{"formula": "c(4×4)β reconstruction of clean AlAs(001)", "case": "reaction Ga(CH3)3(g) → Ga(CH3)2* + CH3* (dissociative adsorption) at the two atoms of one dimer (bare As and bare As), middle dimer in its block, cell area 1.28 nm²", "xc": "r²SCAN+rVV10", "R(Ga-As) in the transition-state geometry, new bond [Å]": 4.12, "R(C-As) in the transition-state geometry, new bond [Å]": 2.27, "R(Ga-C) in the transition-state geometry, bond broken [Å]": 2.40, "lower bound on the magnitude of the imaginary frequency at the transition state [cm^-1]": 220}